First-principles data

LaTaO$_4$(001) on Si(100), coincidence cell 4 / r2SCAN+rVV10 / work of separation: 1.40 J m-2 / d$_{min}$ (film–substrate): 1.68 Å / dipole-induced potential shift at the interface: -2.04 eV